Calculated properties

| compound | system | theory | remark | result |
|---|---|---|---|---|
| NiCp adsorbed on Al/Ni-terminated NiAl(110) precovered with 3.7 I per nm² | cell cross-section 1.64 nm^2 | optB88-vdW//rev-vdW-DF2 | the same calculation in rev-vdW-DF2 missed its lab check on clean surfaces; the clean surface's cell may differ in width | change in E_ads with respect to the pristine surface (positive = less strongly bound) -0.16 eV |
| the gas-phase reaction MoOF4 + SiH3NHSiH3 → MoO(N(SiH3)2)F3 + HF | second reactant: a molecular model of an imide bridge; surface modeled: silicon nitride | transition-state theory with Eckart tunneling on r2SCAN-D4//ωB97X-D3(BJ) (ωB97X-V for some structures) | not checked against measurements | log10(k∞/cm³ molecule⁻¹ s⁻¹) at 100 °C -21.3; log10(k∞/cm³ molecule⁻¹ s⁻¹) at 200 °C -20.0; log10(k∞/cm³ molecule⁻¹ s⁻¹) at 300 °C -19.2; log10(k∞/cm³ molecule⁻¹ s⁻¹) at 400 °C -18.5 |
| amorphous oxide with a metal composition of In:Ga:Zn = 2:1:2 | O atom (bonded to 2 In and 2 Zn; 2.99 Å from the defect) at an O vacancy holding one H (charge +1; as H on metal; the missing O was bonded to 1 In, 1 Ga and 1 Zn; nearest metals Ga at 1.6 Å, Zn at 2.0 Å, In at 2.4 Å, Zn at 3.5 Å and Zn at 3.7 Å) | HSE06 on r2SCAN geometries | such values missed their lab check; a learned potential made the glass | electric quadrupole coupling constant C_Q of the O-17 nucleus -3.37 MHz |
| clean molybdenum (110) surface | Mo(CO)6 adsorbed on a full inhibitor layer of benzotriazole (bound by benzotriazole → C6H5N3*; 2.0 per nm²), simulation cell cross-section 1.54 nm² | optB88-vdW//r2SCAN+rVV10 | not checked against measurements | adsorption energy for molecular (undissociated) adsorption, negative if favourable -0.70 eV |
| the aqueous equilibrium [Zn(NH3)4]²⁺ + NH3 ⇌ [Zn(NH3)5]²⁺ | - | ωB97M-V/SMD//B3LYP-D4 with 12 explicit outer waters plus a DLPNO-CCSD(T) correction found without them | the same calculation in ωB97M-V/SMD missed its lab check; the method's mean absolute error on like measurements is 2.3 log units | log₁₀ K_bind (25 °C) -0.4 |
| reactant complex of the gas-phase oxidative addition IrCp + SiH2Cl2 → IrH(SiHCl2)Cp | total spin 1 | ωB97X-D3(BJ) | - | molar entropy at 298 K and 1 bar referenced to the isolated reactants -163.8 J/(mol K); Ir···Cl separation in the additional bonding contact between the reactants 2.39 Å; Ir-Cl MBO (additional reactant–reactant bond) 0.47; sum of Hirshfeld charges on the atoms of the first reactant 0.05 e; total spin population on the atoms of the first reactant 1.55 |
| o-Hf₀.₅Zr₀.₅O₂ (Pca2₁, polar) | (101) epitaxial film, +2% biaxial strain, alloy modeled by one Hf₁₆Zr₁₆O₆₄ SQS | r2SCAN+rVV10 | - | crystal density 8.087 g/cm³; effective polar vibrational mode frequency 288 1/cm |
| gas-phase dissociative electron attachment e⁻ + AlCl3(PMe3) → AlCl2(PMe3) + Cl⁻ | - | PBE0-D3(BJ)//ωB97X-D3(BJ) | not checked against measurements | thermochemical reaction threshold ΔE(0 K) 1.65 eV |
| a-Ga-Zn-O (cation ratio Ga:Zn = 2:1) | O atom (bonded to 3 Ga at 1.85 to 1.91 Å), pristine, quenched model 1 | LAK on r2SCAN geometries | such values missed their lab check; a learned potential made the glass | electric quadrupole coupling constant C_Q of the O-17 nucleus 4.71 MHz |
| decomposition of surface-bound CH₂CCH₂ to surface-bound CH₂CCH and hydrogen adatom on Ir(211) | - | r2SCAN+rVV10//rev-vdW-DF2 | the same calculation in rev-vdW-DF2 missed its lab check | activation energy from the adsorbed reactant 0.41 eV; transition-state energy referenced to the vapor-phase reactant -2.94 eV |
| a-SiN:H with 20 at.% H (Si₄₄N₆₂H₂₆ model) | reaction Si-N + H2 → Si-H + H-N of one molecule with one Si-N bond, for one representative 1.71 Å Si–N bond, attacked Si coordinated by 4 N, leaving N by 3 Si, at 117° and 126° to the breaking bond | rev-vdW-DF2 on r2SCAN+rVV10 geometries | not checked against measurements; the glass is a bond-switching model | energy of the pre-reaction complex relative to the gas-phase molecule and the bare glass 0.13 eV |
| V_O + H near the interface of a-Al₂O₃ on a-InGa₃Zn₂O₈ | at a depth of 1.2 Å in amorphous Al₂O₃ from interface 1 | hybrid DFT (HSE06) | one site in one model; one charge is only metastable; this method missed its lab check | +1/0 trap level above the valence band edge of amorphous InGa₃Zn₂O₈ 4.74 eV; +1/-1 trap level above the valence band edge of amorphous InGa₃Zn₂O₈ 4.10 eV; 0/-1 trap level above the valence band edge of amorphous InGa₃Zn₂O₈ 3.47 eV |
| TiF₄ adsorbed on Al-terminated γ-TiAl(110) | - | r2SCAN+rVV10//rev-vdW-DF2 | the same calculation in rev-vdW-DF2 missed its lab check; the slab's lower magnetic state isn't used | chemisorption or physisorption energy (negative if bound) -2.90 eV; energy of formation from Ti(s), HF(g) and H₂(g) -8.84 eV |
| NH₂ on Pt(111) | cell cross-section 1.29 nm^2 | optB88-vdW//rev-vdW-DF2 | - | E_form per adsorbate (mean, 11.7 nm⁻², reference states NH₃(g), H₂(g)) 0.40 eV |
| interstitial H near SiO₂ on Si-strained Si₀.₇₅Ge₀.₂₅(110) | 0.6 Å into the Si0.75Ge0.25 from interface 2, bonded to 1 O at charge +1, bonded to 1 Si at charge -1 | HISS | one site in one model; a metastable level in HSE06; the same calculation in HSE06 missed its lab check | (0/-1) charge transition level above the VBM of Si₀.₇₅Ge₀.₂₅ 0.59 eV |
| MeCHO adsorbed on β-Si3N4(0001) with 6.0 NH2 and 6.0 NH per nm² | associative (non-dissociative) adsorption at 0.67 nm⁻² | r2SCAN+rVV10 | at best metastable, as a reacted form is lower in r2SCAN+rVV10 | adsorption-induced deformation energy of the surface 0.01 eV; deformation energy of the adsorbate 0.00 eV; interaction energy of the strained adsorbate and surface in the distortion/interaction analysis -0.44 eV; adsorption energy contribution from nonlocal vdW correlation -0.18 eV |